Calculated properties

DFT-PBEsol run on ZrBe2 (P63/mmc, No. 194) finished: density = 4.54 g/cm³, states at Fermi level = 0.26 per eV per atom; vs lab value: ZrBe2 (P6/mmm): density 4.429 g/cm³ (X-ray density)
r2SCAN+rVV10 run on Li2Hg2Te3 (Imm2, No. 44) finished: volume = 31 Å³/atom
r2SCAN+rVV10 run on NaGe2H2(OH) (P-3m1) finished: holes' distance to the next band at their edge = 0.00 eV, electrons' least distance to the next band, among the states near their edge = 0.19 eV, holes' least distance to the next band, among the states near their edge = 0.00 eV, mean electron mass within the layers = 0.07 mₑ
r2SCAN+rVV10 run on C2ON2 (Cmcm, No. 63) finished: net moment = 0.0 μB/atom
PBEsol with the coupling to phonons run on La3Lu (I4/mmm) finished: Sommerfeld coefficient γ = 33.54 mJ/(mol K²)
r2SCAN+rVV10 run on CaAu3P2 (P63/mmc) finished: volume = 21 Å³/atom
the study of a defect (r2SCAN, against HSE06's band edges) run on NaAlS2 (R-3m, No. 166), Ca_{Na} center finished: defect's formation energy in mid-gap, under the growth that favours it = 0.18 eV
r2SCAN+D3 run on BeCH4Br2 (Ama2, No. 40) finished: volume = 16 Å³/atom
DFT-r2SCAN run on LiBe2AlS4 (I-4, No. 82) finished: static permittivity = 7
r2SCAN+rVV10 run on rhombohedral perovskite CsGeBr3 finished: net moment = 0.0 μB/atom
DFT-r2SCAN run on Ni3ZnAlGe (P-6m2), no spin finished: density = 6.88 g/cm³, cohesive energy = 4.13 eV/atom, states at Fermi level = 0.372 per eV per atom
DFT-r2SCAN run on URuGe (Pnma, No. 62) finished: energy of formation = -0.5 eV/atom